First-principles data

Calculations on a 2D sheet of WSSe in P3m1 (2 ML) with PBE+D3(BJ) yield a ⟨dNN⟩ of 2.454 Å, a height difference Δz between the highest and lowest atoms of 9.513 Å and an average layer-to-layer distance of 6.250 Å.
Calculations on CsI3 (001) in Pnma (thickness t = 5.2 Å) with PBE yield a ⟨dNN⟩ of 3.186 Å, a z_max − z_min of the slab's atomic positions of 5.476 Å and a separation of the closest pair of atoms of 2.893 Å.